Calculated properties

Crystal	Case	Method	Remark	Result
F/a-Al2O3 at 7.2 F atoms nm⁻²	surface Al atom (bonded to 2 F and 2 O, and to O of the adsorbate; 1.2 Å below the adsorbate-free surface's top heavy atom) beside adsorbed atomic O, surface coverage 0.90 nm⁻²	PBEsol ΔSCF on r2SCAN+rVV10 geometries	its lab check passed, but had no case like this; one small patch, and a learned potential made the glass; the surface is metastable, as it has a lower form; a bond of the surface opens	aluminum 2p3/2 core-electron binding energy shift (ΔCEBE) from the same level in the substrate -0.63 eV
bare, unpassivated (10-10) AlN	surface Al atom (bonded to 3 N, and to Cl of the adsorbate; level with the adsorbate-free surface's top heavy atom) beside reacted AlMe2Cl (split into CH3AlCl (on Al and N) and CH3 (on Al)), surface coverage 1.08 nm⁻²	r2SCAN ΔSCF on r2SCAN+rVV10 geometries	its lab check passed, but had no case like this; other products may be lower	aluminum 2p3/2 core-electron binding energy shift (ΔCEBE) from the same level in the substrate 0.65 eV; initial-state component of the Al 2p3/2 binding energy shift with respect to the substrate line 0.53 eV; final-state component of the Al 2p3/2 CLS (referenced to the substrate line) 0.12 eV
bare, unpassivated (110) RuAl	surface Al atom (bonded to 6 Ru and 4 Al, and to C of the adsorbate; level with the adsorbate-free surface's top heavy atom) beside reacted Pt(MeCp)Me3 (split into C8H12Pt (on Al and Ru), CH3 (on Al and Ru) and H (on Ru)), surface coverage 1.00 nm⁻²	PBEsol ΔSCF on r2SCAN+rVV10 geometries	its lab check passed, but had no case like this; other products may be lower	aluminum 2p3/2 core-electron binding energy shift (ΔCEBE) from the same level in the substrate 0.58 eV
hydroxylated α-cristobalite SiO2(101) (single silanols, 4.9 OH/nm²)	Al atom (in C3H8AlO2; bonded to 2 O, and to 2 O of the surface) of the adsorbed product of the step O-AlMe(OiPr)* + H2O → O-Al(OH)(OiPr)* + CH4 (earlier: AlMe2(OiPr) monomer binds at O-H and loses Me as CH4), surface coverage 0.61 nm⁻²	HSE06 ΔSCF on r2SCAN+rVV10 geometries	not checked against measurements; the product may have lower forms	E_B(Al 2p3/2) − E_B(Al 2p3/2 of gaseous AlMe2(OiPr), site bonded to O and 2 C) 0.47 eV
bare NiAl(110)	surface Al atom (bonded to 6 Ni and 4 Al, and to Ni of the adsorbate; level with the adsorbate-free surface's top heavy atom; one of 2 alike) beside intact adsorbed Ni(CO)4, coverage 1.08 per nm²	PBEsol ΔSCF on r2SCAN+rVV10 geometries	its lab check passed, but had no case like this; partly dissociated, with a bond stretched by over 18%; at best metastable, as a reacted form is lower	aluminum 2p3/2 core-electron binding energy shift (ΔCEBE) from the same level in the substrate 0.22 eV